At the LDA level, a neutral gallium monovacancy (site 1 of 2) in As2Ga3InN2 (Amm2) (32-site supercell) shows a maximum host-atom displacement Δr_max of 0.429 Å.

According to PBEsol, neutral interstitial hydrogen in Rb (Im-3m) (32-site supercell) has a maximum host-atom displacement Δr_max of 0.342 Å.

At the PBEsol level, neutral interstitial carbon in NTi (P63/mmc) (36-site supercell) shows a maximum host-atom displacement Δr_max of 0.686 Å.

At the PBE level, a neutral H interstitial in Nb (Im-3m) (32-atom cell) shows a maximum host-atom displacement Δr_max of 0.074 Å.

At the PBE level, neutral interstitial lithium in Ge2N4Si (I-42d) (28-site supercell) shows a maximum host-atom displacement Δr_max of 0.224 Å.

According to PBE, neutral interstitial hydrogen in MoPRu (P31m) (27-site supercell) has a maximum host-atom displacement Δr_max of 0.136 Å.

According to r2SCAN, neutral interstitial lithium in AsNb2P (Cc) (32-site supercell) has a maximum host-atom displacement Δr_max of 0.159 Å.

According to PBEsol, a neutral oxygen monovacancy (next to 1 Si) in GeHf2O8Si (I-4) (24-site supercell) has a maximum host-atom displacement Δr_max of 0.217 Å.